Computed values

(101) face of alpha-cristobalite SiO2 carrying 4.9 hydroxyls per square nanometre as single silanols, C atom (in a molecule with no bond to the surface; bonded to 3 H and C; one of 4 alike) of intact adsorbed Si(OEt)4, adsorbed at an areal density of 0.61/nm²; HSE06 ΔSCF on r2SCAN+rVV10 geometries (remark: not checked against measurements); core-level C 1s binding-energy shift (relative to C bonded to 3 H and C in gaseous Si(OEt)4) 0.22 eV